{"compound": "Sn(O2CH)(g) dissociating to Sn(g) and O2CH(g)", "method": "CCSD(T)//ωB97X-D3(BJ)", "remark": "not checked against measurements; an atom's spin-orbit lowering may be too small", "bond dissociation energy at 0 K [eV]": 4.21}
{"compound": "gas-phase dissociation Hdmpd → (CH3)2CCHC(CH2)2 + H", "system": "parent molecule: 2,4-dimethyl-1,3-pentadiene", "method": "B2GP-PLYP-D3(BJ)//ωB97X-D3(BJ)", "remark": "not checked against measurements", "bond dissociation energy at 0 K [eV]": 3.73}
{"compound": "the gas-phase dissociation Co(C2Me2)(CO)(NO) → Co(C2Me2)(NO) + CO", "system": "C2Me2: 2-butyne", "method": "r2SCAN-D4//ωB97X-D3(BJ)", "remark": "not checked against measurements", "bond dissociation energy at 0 K [eV]": 2.06}
{"compound": "the gas-phase dissociation POBr2 → PBr2 + O", "method": "CCSD(T)//ωB97X-D3(BJ)", "remark": "not checked against measurements", "bond dissociation energy at 0 K [eV]": 4.80}
{"compound": "the gas-phase dissociation AuCl(CO) → Au(CO) + Cl", "method": "B2GP-PLYP-D3(BJ)//ωB97X-D3(BJ)", "remark": "not checked against measurements", "bond dissociation energy at 0 K [eV]": 4.63}
{"compound": "the gas-phase dissociation ZrCpF2 → ZrF2 + Cp", "method": "r2SCAN-D4//ωB97X-D3(BJ)", "remark": "not checked against measurements; a ground state's spin is unsure", "bond dissociation energy at 0 K [eV]": 4.47}
{"compound": "gas-phase dissociation GaMe(SMe) → Ga(SMe) + CH3", "method": "PBE0-D3(BJ)//ωB97X-D3(BJ)", "remark": "not checked against measurements", "bond dissociation energy at 0 K [eV]": 1.24}
{"compound": "loss of NC4H8 from ZnCl(NC4H8) to give ZnCl in the gas phase", "system": "ligand: pyrrolidino", "method": "PBE0-D3(BJ)//ωB97X-D3(BJ)", "remark": "not checked against measurements", "bond dissociation energy at 0 K [eV]": 2.63}